a C vacancy near the interface of nitrided SiO2 on the polar faces of 4H-SiC, 6.4 Å into the 4H-SiC from interface 1, the Si face, (0001), of 4H-SiC against nitrided SiO2, at a site bonded to 4 Si / HSE06 (remark: one site in one model; this method missed its lab check) / Franck–Condon level for +2 → +1 above the valence band top of 4H-SiC: 2.05 eV / ionic relaxation energy in charge state +1 after a vertical transition from charge state +2: 0.61 eV / Franck–Condon level for +1 → +2 above the valence band top of 4H-SiC: 0.76 eV / ionic relaxation energy in charge state +2 after a vertical transition from charge state +1: 0.68 eV / ΔQ (+2/+1): 2.2 amu^½ Å